First-principles data

Q: What does r2SCAN meta-GGA give for a freestanding nanowire (growth direction [0001], diameter 0.65 nm) of TaSi2 [#180] (periodic Ta5Si10 cell of 15 atoms, current parallel to the wire at 300 K, weighted by atomic-sphere projections) (remark: partly reconstructed from the ideal cut)?
A: The ballistic conductance projected onto the under-coordinated atoms, normalised to the total is 89.0 %.